Simulation summary

We ran r2SCAN on barium iridium oxide (Ba2IrO4) (P21/c) and found that its formation enthalpy is -2.07 eV/atom.